* Cu3GaGe [Pmmn, no. 59]: r2SCAN Cu 3d partial density of states at the Fermi level per eV per Cu atom 0.091, Ga 4s partial density of states at the Fermi level per eV per Ga atom 0.11, Ga 4p partial density of states at the Fermi level per eV per Ga atom 0.33, Ge 4s partial density of states at the Fermi level per eV per Ge atom 0.097, Ge 4p partial density of states at the Fermi level per eV per Ge atom 0.34